DFT results

the gas-phase dissociative electron attachment e⁻ + HiPr-fmd → CH3CHNCHNHCH(CH3)2⁻ + CH3, parent molecule: N,N'-diisopropylformamidine by r²SCAN-D4//ωB97X-D3(BJ) (remark: not checked against measurements) => Eth (thermochemical, 0 K) 2.94 eV
low-density non-crystalline InGaZnO4 (mass density 4.75 g/cm³), O atom (bonded to 2 Ga and 1 Zn at 1.82 to 1.94 Å) (the lower in coupling of 2 such), pristine, quenched model 6 by r2SCAN (remark: such values missed their lab check; a learned potential made the glass) => C_Q(¹⁷O) 5.25 MHz, electric field gradient asymmetry parameter 0.55
hydroxylated m-HfO2(001) with 7.6 bridging OH/nm², band of the bend of OH bonded to two Hf (the highest in wavenumber of 3 such; one mode per cell) at the reacting site after the step O-H* + SiMe3(NMe2) → O-SiMe3* + HNMe2, 1.1 nm² per periodic cell by r²SCAN+rVV10 (remark: such values missed their lab check in r2SCAN+rVV10; the product may have lower forms) => harmonic vibrational wavenumber ν̃ 1172 cm^-1, harmonic wavenumber after deuteration (H → D) 846 cm^-1
Sc/Ta co-substituted Pca2₁ ZrO2 (Sc on 6.25% of cation sites, Ta on 6.25% of cation sites), unstressed, disorder represented by a single Zr28Sc2Ta2O64 quasirandom cell by PBEsol (remark: not checked against measurements) => isotropic aggregate bulk modulus, (KV + KR)/2 204 GPa, polycrystalline shear modulus in the Hill approximation 103 GPa
wurtzite zinc(II) oxide (space group P63mc, #186), N_i defect, charge +1, spin 1, about Cs symmetry, nucleus: N with 1 O at 1.25 Å and 2 Zn at 2.07 Å, part of the defect and with the most spin by r²SCAN on HSE06 geometries => ¹⁴N quadrupole coupling constant e²qQ/h 2.13 MHz, Voronoi atomic spin population ρ 1.121 electrons
NiSi2P3 (space group Imm2), r2SCAN structure, axes a < c < b by PBEsol + Boltzmann transport with a constant relaxation time (remark: the same calculation in r2SCAN missed its lab check on Hall coefficients for a constant mean free path; so anisotropic that a polycrystal's value can lie far from the mean) => ordinary RH at 295 K (H ∥ a, low-field limit, negative if electron-like) 29.9 ×10⁻¹⁰ m³/C, ordinary Hall coefficient R0 at 295 K in a weak field parallel to b (negative for electron-like carriers) 5.33 ×10⁻¹⁰ m³/C, normal Hall coefficient at 295 K in a weak magnetic field parallel to c (negative for n-type conduction) 5.71 ×10⁻¹⁰ m³/C, ordinary ⟨RH⟩ (295 K, B → 0, orientation average) 13.6 ×10⁻¹⁰ m³/C
the gas-phase ion-pair formation e⁻ + RhCp(CO) → RhCp⁻ + CO⁺ + e⁻ by B2GP-PLYP-D3(BJ)//ωB97X-D3(BJ) (remark: not checked against measurements; a ground state's spin is unsure) => Eth (thermochemical, 0 K) 15.69 eV
beta-Si3N4 (space group P63/m), Nb on Si's site, in its lowest form at each charge by HSE06 (remark: the supercell may bias an open shell's anisotropy; not checked against measurements) => defect level E(+1/0) − Ev, hydrostatic strain with ΔV/V₀ = -1.5% 2.598 eV, defect level E(+1/0) − Ev, hydrostatic strain with ΔV/V₀ = +1.5% 2.525 eV, thermodynamic transition level ε(+1/0) relative to the valence band maximum under -2% biaxial strain in the (001) plane 2.587 eV, thermodynamic transition level ε(+1/0) relative to the valence band maximum under +2% biaxial strain in the (001) plane 2.546 eV, ε(+1/0) − E_VBM for the lowest-energy orientation under [100] uniaxial stress at -1% strain 2.546 eV, ε(+1/0) − E_VBM for the lowest-energy orientation under [100] uniaxial stress at +1% strain 2.548 eV
a shorted capacitor of polar (Pca21) Hf0.5Zr0.5O2 (001) between Rh(110) electrodes, 8 cation planes thick, ordered alloy, fcc Rh strained to fit the film, abrupt single-domain model, polarization counted from cubic fluorite, at the interface that the polarization points toward by r²SCAN+rVV10 (remark: not checked against measurements) => Hf(film)–Rh(electrode) contacts per unit interface area 11.4 per nm², closest Hf(film)···Rh(electrode) contact 2.62 Å, mean contact distance between the film's hafnium and the electrode's rhodium atoms 3.04 Å
wurtzite gallium(III) nitride, Co_i defect, charge +2, spin 3/2, about C3v symmetry, nucleus: Ga with 4 N at 1.93 to 2.00 Å, 4.03 Å from the atom with the most spin, mean of 3 alike by HSE06 (remark: the isotropic part lacks core polarization) => gallium-69 contact hyperfine constant 23.2 MHz, anisotropic part (A∥ − a_iso)/2 of the ⁶⁹Ga hyperfine interaction 2.43 MHz
SiH2OC(CH3)(CHC(CH3)(O)) on CoSi2(111), Si termination by optB88-vdW//rev-vdW-DF2 (remark: the same calculation in rev-vdW-DF2 missed its lab check) => reaction energy of formation from gaseous CH4, H2O, SiH4 and H2 3.23 eV
the aqueous cleavage of the Ge-O bond of Ge(OH)3-OH by H3PO4, 3 further explicit waters, etchant at 1 mol/L, associative path by ωB97M-V/SMD//B3LYP-D4 (remark: this method missed its lab check; the change with temperature is unreliable) => Gibbs free energy barrier at 80 °C (largest rise from the reactants or any preceding minimum) 50.6 kJ/mol, common logarithm of the transition-state theory (TST) rate per bond per second in 1 molar etchant at 80 °C 5.4, Gibbs free energy barrier at 160 °C (largest rise from the reactants or any preceding minimum) 67.9 kJ/mol, common logarithm of the transition-state theory (TST) rate per bond per second in 1 molar etchant at 160 °C 4.8